Calculated properties

PbMn2N3 (space group Cmcm) by DFT-LDA -> density of states within about 0.4 eV of the Fermi level 0.597 states/eV per atom
Sc2Pt8Bi (space group P4/mmm) by DFT-LDA -> density of states within about 0.4 eV of the Fermi level 0.464 states/eV per atom
HfZrTi2Ni4Si4 (space group Cm) by v2-sregTM -> density of states within about 0.4 eV of the Fermi level 0.640 states/eV per atom
Hf3Co6B3Si2Ge (space group Fmm2), -2.25% biaxial strain in the (001) plane, other dimensions held by r²SCAN+rVV10+SOC -> density of states within about 0.4 eV of the Fermi level 0.422 states/eV per atom, energy relative to the unstrained cell 21.08 meV/atom, mean in-plane stress, positive in tension -13.71 GPa
V2PdAuS4 (space group P312), uniaxial [0001] strain of -0.5% by GGA-PBEsol -> density of states within about 0.4 eV of the Fermi level 0.439 states/eV per atom, energy relative to the unstrained cell 0.529 meV/atom, uniaxial stress, positive in tension -1.965 GPa
CoFe7B4 (space group Amm2) by r²SCAN -> density of states within about 0.4 eV of the Fermi level 0.499 states/eV per atom, spin polarisation near the Fermi level -41.52 %, largest spin moment on one atom 2.482 μB
Ti3NbMn4 (space group C2/m) by HSE -> density of states within about 0.4 eV of the Fermi level 0.900 states/eV per atom
Ir5Al7 (space group P3m1), on the lattice of Ir5Co7 by r²SCAN -> density of states within about 0.4 eV of the Fermi level 0.382 states/eV per atom
La2YMn4Sn4 (space group Immm), at 4 GPa by HISS (remark: not the ground state) -> density of states within about 0.4 eV of the Fermi level 0.452 states/eV per atom, spin polarisation near the Fermi level -53.44 %, largest spin moment on one atom 4.465 μB
orthorhombic CaVO3 (space group Pnma) by SOGGA -> density of states within about 0.4 eV of the Fermi level 0.395 states/eV per atom, spin polarisation near the Fermi level 16.08 %, largest spin moment on one atom 0.265 μB
MgY2Zn2Cd2 (space group P-1) by r²SCAN -> density of states within about 0.4 eV of the Fermi level 0.546 states/eV per atom
HfZr2NbS8 (space group C222) by MS2 -> density of states within about 0.4 eV of the Fermi level 0.379 states/eV per atom
Ta2Nb9 (space group C2/m) by GGA-PBEsol -> density of states within about 0.4 eV of the Fermi level 1.384 states/eV per atom
Cr4MgGa (space group P4/nmm) by GGA-PBEsol (remark: not the ground state; doubtful) -> density of states within about 0.4 eV of the Fermi level 0.676 states/eV per atom, spin polarisation near the Fermi level 5.39 %, shear modulus (Hill average) 86.38 GPa, Young's modulus (Hill average) 215.1 GPa, elastic constant C11 281.7 GPa, elastic constant C12 90.65 GPa
AgSb2Br12 (space group P-1), ε_biax = +2.4% in the (001) plane, all other strains zero by DFT-LDA -> density of states within about 0.4 eV of the Fermi level 0.601 states/eV per atom
NbCo5 (space group Cmmm), spins alternating (100) planes by GGA-PBEsol -> density of states within about 0.4 eV of the Fermi level 1.611 states/eV per atom, largest spin moment on one atom 0.000 μB, energy relative to the ferromagnetic start 39.50 meV per Co atom